Simulation summary

MnTiO3 (R3c) by r2SCAN meta-GGA => volumetric mass density 4.70 g cm⁻³, energy above the lowest-energy combination of other phases 37 meV atom⁻¹, atomisation energy per atom 6.08 eV per atom [experiment: density 4.68 g/cm³ (LiNbO3 structure (MnTiO3-II))]
RhN (Fm-3m, no. 225) by r2SCAN meta-GGA (remark: the magnetic order is undecided) => largest atom-resolved magnetic moment 0.09 μ_B, magnetisation μ0M 0.10 T, magnitude of the spin polarisation P at the Fermi energy 54 %, energetic preference for ferromagnetism over the lowest-lying alternative ordering 0.6 meV per magnetic atom
Mo3TeSe3 (R-3, no. 148) by r²SCAN+rVV10 => atomic volume 22 Å³/atom
Hg2Pd3VS6 (P-3m1, no. 164), j: 0.2, double counting: fixed, kelvin: 600 by PBEsol+DMFT at 600 K with J = 0.2 eV and a fixed double counting => share of the density of states projected onto magnetic ions at the poorer gap edge in dynamical mean-field theory (0 if there is no gap or a wide band sets it) 0.0 %